Simulation summary

Task: estimate the r2SCAN+rVV10 result for Rb3Se5 (P1).
Answer: net magnetization 0.00 μB per atom

Task: estimate the r2SCAN result for NdGa₃ (P6₃/mmc) (remark: 4f moments left out).
Answer: net magnetization 0.00 μB per atom

Q: What does r2SCAN give for Cu₁₅AgAl₄ (P4/mmm)?
A: The net magnetization is 0.00 μB per atom.

Q: What does r2SCAN+rVV10 give for α-sodium tetrahydroaluminate?
A: The net magnetization is 0.00 μB per atom.